{"compound": "methylated a-SiO₂ slab modeling SiOCH, bearing 2.8 Si-CH₃ groups and 1.4 OH groups per nm²", "system": "reaction [C2H3O2]* + Ru(cymene)(chd) → [C2H3O2]Ru(cymene)* + chd (Ru(cymene)(chd) = (1,3-cyclohexadiene)(p-cymene)ruthenium) at a full inhibitor layer of acetic acid (bound by AcOH + OH* → C2H3O2* + H2O; 0.7 per nm²), in-plane cell area 1.45 nm², pressure of the gas 10 Pa", "method": "transition-state theory on rev-vdW-DF2//r2SCAN+rVV10", "remark": "not checked against measurements; from a constrained structure, not a true saddle; one patch of a glass that a learned potential made; the constraint may raise the top; the slab may have a lower form; the true top may be higher; with estimated vibrations", "log10(net TOF / s⁻¹) at 150 °C, without competing reactions": -33.4, "log10(net TOF / s⁻¹) at 250 °C, without competing reactions": -27.6, "log10(net TOF / s⁻¹) at 350 °C, without competing reactions": -23.7}